Simulation summary

Q: What does ωB97M-V/SMD//B3LYP-D4 give for the third transition state in the aqueous cleavage of the Zn-O bond of Zn(OH)(H2O)2-OGa(OH)2(H2O) (a cluster model of an oxide of In, Ga, Zn or Sn, such as IGZO or ITO) by oxalic acid (3 further explicit waters, etchant at 1 mol/L, a path on which the metal first binds the new group; at this point: Zn-O breaks)?
A: The q_IAO(central Zn) is 1.57 e and the IAO charge q(O) of the leaving atom is -0.91 e.